ordered Ga₀.₆Al₀.₄Sb (R3m) / DFT (r2SCAN) (remark: without LO-TO splitting) / highest phonon wavenumber at q = 0 (without LO–TO splitting): 329 cm^-1
zirconium cobalt silicide ZrCoSi₂ (R-3m) / PET-OMat-S (machine-learned potential) / K0: 161 GPa
ordered Mg₀.₈Zn₀.₂Se (R3m) / DFT (PBEsol) / ΘD (elastic): 242.9 K
lead cadmium selenide PbCd₂Se₃ (Imm2), in the unit cell of PbCd₂S₃ / N12 / relative permittivity εr (electronic contribution, averaged over directions): 7.444 / n_avg (long-wavelength limit, mean over directions): 2.728
indium gallium aluminum phosphide InGa₄AlP₆ (P3m1) / DFT (PBEsol) / softest optical mode frequency at q = 0 (negative if unstable): 41.87 cm^-1
BaOSeZn (P3m1) / DFT (PBEsol) / calculated energy band gap: 1.87 eV
intermetallic Ti₄RhIn (P4/mmm) / DFT (PBEsol) / DOS near EF (about ±0.2 eV): 0.657 states/eV per atom / Hill-averaged shear modulus GH: 62.13 GPa / E_VRH: 161.5 GPa / single-crystal elastic constant C11: 232.0 GPa / single-crystal elastic constant C12: 86.62 GPa / single-crystal elastic constant C13: 116.4 GPa
intermetallic AgAuIn₄ (P4/mmm), in the unit cell of NiAuIn₄ / DFT (PBEsol) / c-axis resistivity scaling figure of merit (ρ0λ): 9.951 10⁻¹⁶ Ω m²